As measured, SnNa2Se3 (orthorhombic) has a density of 3.86 g/cm³ (single crystal, calculated from X-ray cell). According to GGA-PBEsol, SnNa₂Se₃ (P1̄, no. 2) has a lattice constant a of 6.015 Å, a unit-cell edge length b of 6.933 Å, a lattice constant c of 8.317 Å, a D_calc of 4.215 g/cm^3, a mean nearest-neighbour distance of 2.654 Å and an average distance d_avg from Sn to the 4 nearest atoms of 2.565 Å. At the LDA (VWN) level, hexagonal close-packed Zn(101̄0) (11.3 Å thick) (remark: doubtful) shows a near-Fermi-level density of states (DOS, window half-width ≈ 0.4 eV) of 0.257 states/eV per atom. At the HSE06@PBE level, the (11-20) surface of InAl2N3 (P3m1) (8.1 Å film) shows a CBM depth below vacuum of 3.90 eV. At the GGA-PBEsol level, rutile HfO₂(001) (P4₂/mnm, no. 136) (11.2 Å thick) shows a surface energy per unit area of 2.08 J m-2. According to SevenNet-0 (machine-learned potential), a neutral Si vacancy (site 3 of 5) in Co2Ni2Si7Ge (Fmm2) (24-atom cell, from the pure elements) has a defect formation energy of 0.92 eV. According to PBE+rVV10L, SnCu₂Au(100) (Ama2, no. 40) (8.7 Å thick) (remark: doubtful: it includes the strain energy of another functional's geometry) has a surface energy per unit area of 0.97 J m-2. According to MACE-MPA-0 (machine-learned potential), K₄SeS₄ (P4̄3m, no. 215) has an incompressibility of 17 GPa. At the GGA-PBE level, InSb(110) (6.9 Å thick) (remark: doubtful: it includes the strain energy of another functional's geometry) shows a surface energy per unit area of 0.36 J m-2. At the r²SCAN level, a 2D slab of Sn₃SSe₅ (remark: doubtful) shows a CBM depth below vacuum of 5.26 eV. According to LDA, the (11-20) surface of Si2CGe (R3m) (8.3 Å film) (remark: doubtful: the cell, or its vacuum, may be too small for this result) has a surface energy per unit area of 0.73 J m-2. In the lab, GaP (zinc-blende, F-43m) shows a surface energy of 1.9 J/m² ((110) face). At the GGA-PBE level, wurtzite GaP(112̄0) (P6₃mc, no. 186) (9.7 Å thick) shows a surface energy per unit area of 0.65 J m-2. At the PET-OMat-S+D3(BJ) (machine-learned potential) level, a neutral H interstitial in InGa3Se3S (P3m1) (32-atom cell, from the pure elements) shows a defect formation energy of 0.81 eV.